{"formula": "Cu2O", "sg": "Pn-3m", "case": "Ni migration by the interstitial mechanism, path: the lowest for long-range travel, charge 0", "xc": "PBEsol", "remark": "a rival form or path lies close; not checked against measurements", "migration volume ΔVm = ∂Em/∂P [Å3]": 0.0, "dE_m/dε for in-plane biaxial strain, (001) plane (ε > 0 in tension, min. over orientations) [meV/%]": -17, "dE_m/dε for in-plane biaxial strain, (001) plane (ε > 0 in tension, max. over orientations) [meV/%]": 13, "lower limit over orientations of the slope of hopping barrier versus tensile strain, uniaxial loading along [110] [meV/%]": -45, "upper limit over orientations of the slope of hopping barrier versus tensile strain, uniaxial loading along [110] [meV/%]": 40}
{"formula": "Ta (elemental tantalum)", "sg": "No. 229", "case": "diffusion of the Ti_Ta-V_Ta complex, path: the lowest for long-range travel", "xc": "RPBE", "remark": "a rival form or path lies close; the same calculation in PBEsol missed its lab check", "migration volume ΔVm = ∂Em/∂P [Å3]": -0.1, "dE_m/dε for in-plane biaxial strain, (110) plane (ε > 0 in tension, min. over orientations) [meV/%]": -35, "dE_m/dε for in-plane biaxial strain, (110) plane (ε > 0 in tension, max. over orientations) [meV/%]": 39, "lower limit over orientations of the slope of hopping barrier versus tensile strain, uniaxial loading along [100] [meV/%]": 0, "upper limit over orientations of the slope of hopping barrier versus tensile strain, uniaxial loading along [100] [meV/%]": 1}
{"formula": "InP (indium monophosphide)", "case": "diffusion of interstitial Hf, path: the lowest for long-range travel, charge +4", "xc": "r²SCAN", "remark": "this method missed its lab check", "migration volume ΔVm = ∂Em/∂P [Å3]": 2.2, "slope of migration energy vs. tensile biaxial strain in the (001) plane [meV/%]": -9, "lower limit over orientations of the slope of hopping barrier versus tensile strain, uniaxial loading along [110] [meV/%]": -28, "upper limit over orientations of the slope of hopping barrier versus tensile strain, uniaxial loading along [110] [meV/%]": 19}
{"formula": "Au (gold)", "case": "diffusion of the Zn_Au-V_Au complex, path: the lowest for long-range travel", "xc": "RPBE", "remark": "a rival form or path lies close; the same calculation in PBEsol missed its lab check", "migration volume ΔVm = ∂Em/∂P [Å3]": 2.6, "dE_m/dε for in-plane biaxial strain, (111) plane (ε > 0 in tension, min. over orientations) [meV/%]": -23, "dE_m/dε for in-plane biaxial strain, (111) plane (ε > 0 in tension, max. over orientations) [meV/%]": 5, "lower limit over orientations of the slope of hopping barrier versus tensile strain, uniaxial loading along [100] [meV/%]": -30, "upper limit over orientations of the slope of hopping barrier versus tensile strain, uniaxial loading along [100] [meV/%]": 13}